{"compound": "Ga2InO6Sc", "space_group": "R3", "method": "PBEsol", "remark": "doubtful", "harmonic mean of the directional hole effective masses [m0]": 1.931}
{"compound": "SSe2TeW2", "space_group": "Cm", "method": "rev-vdW-DF2", "harmonic mean of the directional hole effective masses [m0]": 0.995}
{"compound": "Cs2CdSeSO6", "space_group": "R3m", "method": "LDA", "remark": "doubtful", "harmonic mean of the directional hole effective masses [m0]": 6.174}
{"compound": "BaPbHf2O6", "space_group": "P4/mmm", "system": "-3% biaxial strain in the (001) plane", "method": "LDA", "remark": "doubtful", "harmonic mean of the directional hole effective masses [m0]": 1.442}
{"compound": "I2Pb", "system": "two-dimensional (2D) nanosheet", "method": "PBE", "harmonic mean of the directional hole effective masses [m0]": 1.149}
{"compound": "GeN4PbSi", "space_group": "Pm", "method": "PBEsol", "remark": "doubtful", "harmonic mean of the directional hole effective masses [m0]": 1.590}
{"compound": "ordered Mg0.5Zn0.5O", "space_group": "Pm", "system": "(001) biaxial strain, ε = -1.5%", "method": "PBE", "harmonic mean of the directional hole effective masses [m0]": 1.131, "strain energy per atom [meV atom⁻¹]": 3.205, "mean in-plane stress (negative in compression) [GPa]": -2.639}
{"compound": "SiO2", "space_group": "P6222", "method": "mBJ", "remark": "doubtful", "harmonic mean of the directional hole effective masses [m0]": 3.506}
{"compound": "Mg4ZnO5", "space_group": "I4/m", "system": "-1% biaxial strain in the (001) plane", "method": "PBEsol", "remark": "doubtful", "harmonic mean of the directional hole effective masses [m0]": 1.820}
{"compound": "GeSi2N4", "space_group": "Pm", "system": "-1.5% biaxial strain in the (100) plane", "method": "GFN1-xTB (tight binding)", "harmonic mean of the directional hole effective masses [m0]": 2.076, "strain energy per atom [meV atom⁻¹]": 5.016, "mean in-plane stress (negative in compression) [GPa]": -4.590}
{"compound": "AgBiI4", "space_group": "Imma", "system": "+3% shear, axes [100] and [001]", "method": "PBE", "remark": "doubtful", "harmonic mean of the directional hole effective masses [m0]": 1.285}
{"compound": "O6ScY3", "space_group": "P3m1", "method": "PBE", "harmonic mean of the directional hole effective masses [m0]": 0.985}